DFT results

According to PBEsol, TeO3 in P6322 (remark: doubtful: the gap is so narrow that the bands may be crossed or inverted) has a calculated E_g (direct) of 0.200 eV.